Calculations on the Σ5 (001) twist grain boundary in CsCl-type NiAl with GGA-PBEsol (remark: not checked against measurements) yield a separation work of 3.95 J/m^2.

Calculations on the Σ5 (210)[001] symmetric tilt grain boundary in C11b WSi2 with RPBE (remark: not checked against measurements) yield a separation work of 3.02 J/m^2.

With r2SCAN meta-GGA, we obtain for the bcc Mo(110) / 44.3 O atoms per nm² / bcc W(110) junction (bottom-up layer order, up to 0.3% applied strain, close-packed rows parallel) (remark: this method missed its lab check; an idealized interface; the parted faces rebuild; a lower structure may exist) a smallest work of separation among the possible fracture planes of 0.74 J/m^2.

With r2SCAN meta-GGA, we obtain for the Σ75 (7-51)[11-2] symmetric tilt grain boundary in fcc Rh (remark: not checked against measurements) a separation work of 4.09 J/m^2.

Calculations on the fcc Ir(111) / 3.5 Cl atoms per nm² / fcc Ir(111) junction (listed from the bottom up, close-packed rows parallel, the two leads twinned) with GGA-PBEsol (remark: the same calculation in r2SCAN missed its lab check; an idealized interface) yield a smallest work of separation among the possible fracture planes of 3.12 J/m^2.

With GGA-PBEsol, we obtain for the Σ5 (430)/(100)[001] asymmetric tilt grain boundary in CsCl-type RuAl (remark: not checked against measurements; may depend on the cell's size) a separation work of 3.80 J/m^2.

Calculations on the (32-52) twin in WC-type TaN with GGA-PBEsol (remark: not checked against measurements) yield a separation work of 4.33 J/m^2.

With r2SCAN meta-GGA, we obtain for the (112) twin boundary of TiSi2 in its C54 structure (lattice parameters labelled so that a < b < c) (remark: not checked against measurements) a separation work of 3.09 J/m^2.